Formula & Space group & System & Theory & Remark & Result \\
\hline
Nb$_4$O$_5$ & P4$_2$/nmc, tetragonal & substitutional tin on the niobium site (Sn$_{Nb}$), 1 out of 16 & mBEEF & doubtful: it includes the strain energy of another functional's geometry & substitution energy 2.97 eV \\
MgZr$_3$Rh$_4$ & R$\bar{3}$m, rhombohedral & - & HSE03 & - & D(E) averaged from about 0.2 eV below to about 0.2 eV above E$_F$ 0.675 states/eV per atom \\
K$_4$CdBi$_2$(11$\bar{2}$0) surface & R$\bar{3}$m, rhombohedral & thickness t = 12.2 Å & r2SCAN & - & VBM depth below vacuum 3.08 eV \\
B$_8$As$_3$P$_5$ & Cm, monoclinic & - & PET-MAD-S 1.6 (machine-learned potential) & - & bulk modulus K 156 GPa \\
In$_4$Sb$_3$P & P$\bar{4}$3m, cubic & - & MACE-MPA-0 (machine-learned potential) & - & longitudinal acoustic velocity (polycrystalline average) 3.584 km s⁻¹; transverse sound velocity v$_t$ of the polycrystalline aggregate 1.838 km s⁻¹; Debye temperature derived from elastic moduli 190.1 K \\
Ta$_3$Nb$_5$N$_8$ & P3m1, trigonal & substitutional oxygen on the nitrogen site (O$_{N}$) (site 6 of 8), with 4.17% oxygen & r2SCAN & - & lattice constant a 2.947 angstrom; unit-cell parameter c 23.09 angstrom; ⟨d$_{NN}$⟩ (dopant site, 6-fold coordination) 2.259 angstrom; relative change in volume per atom 0.086 % \\
Cs$_2$Al$_2$P$_2$O$_9$ & P$\bar{1}$, triclinic & neutral oxygen vacancy (V$_{O}$) (site 4 of 5), relative to the pure elements, supercell of 45 atoms & PBEsol & - & formation enthalpy 4.22 eV \\
C₅HfTa₂TiV & Pm, No. 6 & - & r2SCAN & - & ρ$_{calc}$ 10.77 g/cm³; average nearest-neighbour interatomic distance 2.170 angstrom; lattice constant a 5.426 angstrom; lattice parameter b 3.131 angstrom; unit-cell parameter c 12.83 angstrom; lattice angle β of the conventional cell 98.14 degrees \\